Mg2CdZn3O6 [Pm] by DFT-PBE → mean bond length at the Mg site for 6-fold coordination 2.144 angstrom, mean bond length at the Cd site for 6-fold coordination 2.313 angstrom